Computed values

ScPtGaAl [Cmc2_1]
functional: HSE
density of electronic states g(E) within roughly 0.4 eV on either side of the Fermi level: 0.305 states/eV per atom

Rb2WF4Cl2 [C2/m], (010)-oriented surface, 6.2-Å-thick slab
functional: r²SCAN
surface energy per unit area: 0.3 J/m^2

thallium oxychloride [Pmmn], isolated sheet, 1L
functional: r2SCAN+D3(BJ)
cleaving energy: 0.2 J/m^2

Li2ZnSi [P-3m1], gallium at the zinc position, 1 of 18 replaced
functional: GGA-PBEsol
remark: doubtful
substitutional energy: 0.1 eV